## InGaZnO4 (amorphous, quench rate = 3 K/ps), Ga atom (bonded to 4 O; 3.71 Å from the defect) at interstitial H (charge -1; as H on metal; nearest metals Zn at 1.6 Å, Zn at 1.8 Å, Ga at 3.0 Å, Zn at 3.4 Å and Zn at 3.4 Å)
HSE06 on r2SCAN geometries results
remark: such values missed their lab check; a learned potential made the glass; usually not the lowest form at this charge; includes a lasting rearrangement of the glass
⁷¹Ga quadrupole coupling constant (C_Q): 9.2 MHz